Computed values

At the DFT-r2SCAN level, Pb2Ag5O6 (P-31m, No. 162) shows a length of lattice vector a of 5.959 angstrom and a lattice parameter c of 6.466 angstrom. Experimentally, it has a = 5.932, c = 6.41 Å.
According to DFT-r2SCAN, aluminum at the silicon position (Al_Si) in B20 NiSi (1 in every 16 substituted) has a length of lattice vector a of 4.468 angstrom, an average distance from the impurity site to the 7 nearest atoms of 2.455 angstrom and a relative variation of the volume per atom of 0.214 %.